Simulation summary

With r2SCAN with half a core hole, we obtain for an O atom (neighbours Ga at 1.87 Å (which has 4 O), Ga at 1.92 Å (5 O), In at 2.09 Å (5 O); 2.91 Å from the defect) at an O vacancy (charge 0; the missing O was bonded to 2 In and 1 Ga; nearest metals In at 1.4 Å, Ga at 1.7 Å, In at 2.2 Å, Ga at 3.7 Å and Ga at 3.7 Å) in amorphous InGaZnO₄ (remark: such values missed their lab check; a learned potential made the glass) a shift of the onset of the O K-edge absorption (relative to the same atom without the defect) of -1.43 eV and a shift of the centroid of the O K-edge absorption (relative to the same atom without the defect) of -0.21 eV.
With LAK with a full core hole on r2SCAN geometries, we obtain for an O atom (neighbours Ga at 1.84 Å (which has 4 O), Zn at 1.89 Å (3 O), In at 2.06 Å (5 O); 2.56 Å from the defect) at an O vacancy (charge +2; the missing O was bonded to 1 In and 3 Zn; nearest metals Zn at 2.2 Å, In at 2.4 Å, Zn at 2.8 Å, Ga at 3.0 Å and Zn at 3.0 Å) in amorphous In-Ga-Zn oxide (In:Ga:Zn = 1:3:6) (remark: such values missed their lab check; a learned potential made the glass) a shift of the onset of the O K-edge absorption (relative to the same atom without the defect) of 0.21 eV and a shift of the centroid of the O K-edge absorption (relative to the same atom without the defect) of -0.27 eV.
With LAK with a full core hole on r2SCAN geometries, we obtain for an O atom (of a hydroxyl; neighbours Zn at 2.08 Å (which has 5 O), In at 2.27 Å (6 O), In at 2.32 Å (6 O); H at 0.971 Å; 0.97 Å from the defect) at interstitial H (charge +1; as a hydroxyl; nearest metals Zn at 2.4 Å, In at 2.5 Å, In at 2.8 Å, Ga at 2.9 Å and Zn at 2.9 Å) in amorphous InGaZnO_x (In/Ga/Zn molar ratio 1/3/2) (remark: such values missed their lab check; a learned potential made the glass) a shift of the onset of the O K-edge absorption (relative to the same atom without the defect) of 2.16 eV and a shift of the centroid of the O K-edge absorption (relative to the same atom without the defect) of 0.88 eV.
Calculations on an O atom (neighbours Zn at 1.89 Å (which has 4 O), Zn at 1.96 Å (4 O), In at 2.05 Å (4 O), In at 2.62 Å (6 O); 1.84 Å from the defect) at an O vacancy (charge +2; the missing O was bonded to 2 In, 1 Ga and 1 Zn; nearest metals Zn at 2.0 Å, In at 2.2 Å, Ga at 2.3 Å, In at 2.6 Å and Zn at 3.1 Å) in amorphous InGaZnO_x (In/Ga/Zn molar ratio 4/2/3) with r2SCAN with a full core hole (remark: such values missed their lab check; a learned potential made the glass) yield a shift of the onset of the O K-edge absorption (relative to the same atom without the defect) of -0.43 eV and a shift of the centroid of the O K-edge absorption (relative to the same atom without the defect) of -0.50 eV.
With r2SCAN with half a core hole, we obtain for an O atom (of a hydroxyl; neighbours Zn at 1.94 Å (which has 4 O), In at 2.13 Å (6 O), In at 2.31 Å (5 O); H at 1.046 Å; 1.05 Å from the defect) at interstitial H (charge +1; as a hydroxyl; nearest metals Zn at 2.3 Å, Zn at 2.4 Å, In at 2.6 Å, In at 2.6 Å and In at 2.8 Å) in amorphous In-Ga-Zn oxide (In:Ga:Zn = 3:1:2) (remark: such values missed their lab check; a learned potential made the glass) a shift of the onset of the O K-edge absorption (relative to the same atom without the defect) of 2.23 eV and a shift of the centroid of the O K-edge absorption (relative to the same atom without the defect) of 1.59 eV.
With r2SCAN with a full core hole, we obtain for an O atom (neighbours Zn at 1.96 Å (which has 4 O), In at 2.08 Å (6 O), In at 2.17 Å (5 O), Zn at 2.31 Å (5 O); 2.68 Å from the defect) at an O vacancy (charge 0; the missing O was bonded to 2 In and 1 Zn; nearest metals In at 1.7 Å, Zn at 1.7 Å, In at 1.8 Å, Zn at 3.4 Å and Zn at 3.5 Å) in amorphous In-Zn oxide (In:Zn = 1:1) (remark: such values missed their lab check; a learned potential made the glass) a shift of the onset of the O K-edge absorption (relative to the same atom without the defect) of -0.28 eV and a shift of the centroid of the O K-edge absorption (relative to the same atom without the defect) of -0.08 eV.
With LAK with a full core hole on r2SCAN geometries, we obtain for an O atom (of a hydroxyl; neighbours Zn at 2.03 Å (which has 5 O), Zn at 2.10 Å (4 O), In at 2.23 Å (5 O); H at 0.976 Å; 0.98 Å from the defect) at interstitial H (charge +1; as a hydroxyl; nearest metals Zn at 2.5 Å, Zn at 2.6 Å, In at 2.8 Å, Zn at 2.9 Å and Zn at 3.0 Å) in amorphous In-Ga-Zn oxide (In:Ga:Zn = 2:1:2) (remark: such values missed their lab check; a learned potential made the glass) a shift of the onset of the O K-edge absorption (relative to the same atom without the defect) of 2.41 eV and a shift of the centroid of the O K-edge absorption (relative to the same atom without the defect) of 0.79 eV.
Calculations on an O atom (of a hydroxyl; neighbours Zn at 1.93 Å (which has 4 O), Zn at 2.05 Å (5 O), Zn at 2.06 Å (4 O); H at 0.984 Å; 0.98 Å from the defect) at interstitial H (charge +1; as a hydroxyl; nearest metals Zn at 2.3 Å, Zn at 2.6 Å, Zn at 2.6 Å, In at 2.7 Å and In at 2.8 Å) in amorphous InGaZnO_x (In/Ga/Zn molar ratio 1/1/2) with r2SCAN with a full core hole (remark: such values missed their lab check; a learned potential made the glass) yield a shift of the onset of the O K-edge absorption (relative to the same atom without the defect) of 1.86 eV and a shift of the centroid of the O K-edge absorption (relative to the same atom without the defect) of 0.96 eV.